Simulation summary

1. Ho5Rh3 (space group P6_3/mcm, hexagonal): r2SCAN mean Bader atomic volume of holmium 18.5 Å^3, mean Bader atomic volume of rhodium 29.1 Å^3
2. BaLaB12 (space group P4/mmm): r2SCAN mean Bader atomic volume of barium 21.5 Å^3, mean Bader atomic volume of lanthanum 20.0 Å^3, mean Bader atomic volume of boron 8.9 Å^3
3. RbKFeCl4 (space group P21): r2SCAN+U+rVV10 mean Bader atomic volume of rubidium 28.3 Å^3, mean Bader atomic volume of potassium 20.9 Å^3, mean Bader atomic volume of iron 13.2 Å^3, mean Bader atomic volume of chlorine 35.3 Å^3
4. Hf2FeCu (space group Fm-3m, cubic): r2SCAN mean Bader atomic volume of hafnium 14.7 Å^3, mean Bader atomic volume of iron 18.6 Å^3, mean Bader atomic volume of copper 16.9 Å^3